Computed values

When an O vacancy holding one H (charge 0; as H on metal; the missing O was bonded to 4 Ga; nearest metals Ga at 1.7 Å, Ga at 2.0 Å, Ga at 2.1 Å, Ga at 2.1 Å and Ga at 3.3 Å) in amorphous In-Ga-O with In:Ga = 1:2 is calculated with HSE06 (remark: not checked against measurements; a learned potential made the glass), the Eq − ½(E_(q−1) + E_(q+1)) (> 0: charge state q never stable) is 1.44 eV.

We ran HSE06 on interstitial H (charge 0; as H on metal; nearest metals Zn at 1.7 Å, In at 2.3 Å, Zn at 2.4 Å, Zn at 2.6 Å and In at 3.2 Å) in amorphous In-Zn oxide (In:Zn = 2:1) (remark: not checked against measurements; a learned potential made the glass; the structure isn't a minimum in HSE06) and found that its energy gained per defect on disproportionation into the two neighbouring charge states, positive if this form is never stable, hydride only at -1 is 2.25 eV.

We ran HSE06 on an O vacancy (charge +1; the missing O was bonded to 3 In and 1 Zn; nearest metals Zn at 1.9 Å, In at 2.1 Å, In at 2.2 Å, In at 2.8 Å and Zn at 3.0 Å) in non-crystalline In–Ga–Zn oxide with [In]:[Ga]:[Zn] = 5:1:3 (remark: not checked against measurements; a learned potential made the glass; it may ionize in a larger cell) and found that its Eq − ½(E_(q−1) + E_(q+1)) (> 0: charge state q never stable) is 0.85 eV.

When interstitial H (charge 0; as H on metal; nearest metals Zn at 1.8 Å, Zn at 1.8 Å, In at 2.9 Å, In at 3.0 Å and Zn at 3.2 Å) in amorphous In-Zn-O with In:Zn = 1:1 is calculated with HSE06 (remark: not checked against measurements; a learned potential made the glass; the structure isn't a minimum in HSE06), the energy gained per defect on disproportionation into the two neighbouring charge states, positive if this form is never stable, hydride only at -1 is 2.21 eV.